Task: estimate the rev-vdW-DF2 result for SiH<sub>2</sub>CH<sub>3</sub>* on Co–Si-terminated CoSi(100) with 1.9 preadsorbed Cp groups per nm² (slab area 1.56 × 10⁻¹⁴ cm² per cell).
Answer: shortest Si–Co bond length between adsorbate and surface 2.27 Å, shortest adsorbate-surface Si-Si bond length 2.73 Å, shortest H–Co bond length between adsorbate and surface 1.57 Å, C–H bond length in the adsorbate 1.10 Å, C–Si bond length in the adsorbate 1.90 Å and r<sub>max</sub>(Si–H), adsorbate-internal bonds 1.76 Å

Task: estimate the rev-vdW-DF2 result for SiH3SiH2 adsorbed on Si-terminated CoSi2(111) precovered with 5.4 Co per nm² (1.12 nm² cell).
Answer: shortest Si–Co bond length between adsorbate and surface 2.29 Å, shortest adsorbate-surface Si-Si bond length 2.74 Å, shortest H–Co bond length between adsorbate and surface 1.61 Å, r<sub>max</sub>(Si–H), adsorbate-internal bonds 1.69 Å and d_Si–Si of the adsorbed species 2.30 Å